Crystal; Space group; System; Functional; Remark; Result
RuCo4InGa2; I4/mmm; -; DFT-r2SCAN; doubtful: it includes the strain energy of another functional's geometry; mixing enthalpy with respect to P4/mmm RuCo4Ga3 and P4/mmm RuCo4In3 74.13 meV/atom
MnRe5Cd2Ge4; Cmmm; -; DFT-r2SCAN; not the ground state; mean bond length at the Re site for 10-fold coordination 2.679 Å
gallium nitride (GaN); -; thin (110)-oriented layer, ~8 Å thick, outermost Ga replaced by Sc; DFT (LDA); -; EA 2.49 eV
RhIn2; Fm-3m; -; PET-MAD-S 1.6 (machine-learned potential); -; "longitudinal sound velocity v_l (polycrystalline) 3.915 km s⁻¹; v_t (polycrystal) 1.644 km s⁻¹; Debye temperature from elastic wave velocities 200.3 K"
CdTiTeO6; P312; (11-20) surface, 5.2 Å film; DFT-HSE06; -; surface energy 1.04 J/m²
TiNbSe; P4/nmm; ultrathin sheet, 1 ML; r²SCAN+rVV10; -; E_vac − E_F 4.43 eV
cobalt chromate (CoCrO4); Cmcm; (110)-oriented surface, 13.4 Å thick film; DFT-HSE06; -; magnetic moment per atom 0.61 μB per atom
Li7TaO6; R3; Fe_Li (site 1 of 3), 1-in-28 replacement; DFT-HSE06; -; "theoretical max. energy gap near E_F 2.059 eV; theoretical gap between the highest occupied and lowest unoccupied levels 1.413 eV; cell spin magnetic moment 3 μ_B; maximum site-projected spin moment 3.062 μ_B"